First-principles data

Calculations on Al4P2AsSb (Amm2, No. 38) with DFT-PBEsol yield a directionally averaged hole effective mass (harmonic mean) of 0.249 m₀.